Simulation summary

Within PBEsol on HSE06 geometries, a vacancy of Si next to a vacancy of Si in diamond cubic Si (Fd-3m) (charge +1, spin 1/2, about C2h symmetry, nucleus: Si with 3 Si at 2.36 to 2.44 Å, 3.7 Å from the atom with the most spin, mean of 4 alike) (remark: the ground state is unsure; not the lowest state that a search found; the isotropic part lacks core polarization) is found to have an A_iso(²⁹Si) of -26.4 MHz and a ²⁹Si anisotropic HFCC A_aniso (A∥ = A_iso + 2A_aniso) of 0.71 MHz. Within DD-PBE0 on HSE06 geometries, N on C's site next to a vacancy of C in 4H-SiC (P63mc) (4H polytype, charge 0, spin 1/2, on the hexagonal site of C and the quasi-cubic site of C, about Cs symmetry, nucleus: Si with 4 C at 1.87 to 1.90 Å, 3.06 Å from the atom with the most spin, mean of 2 alike) (remark: rough, as it's sensitive to the k-mesh; the isotropic part lacks core polarization) is found to have an A_iso(²⁹Si) of -5.56 MHz and a ²⁹Si anisotropic HFCC A_aniso (A∥ = A_iso + 2A_aniso) of -2.49 MHz.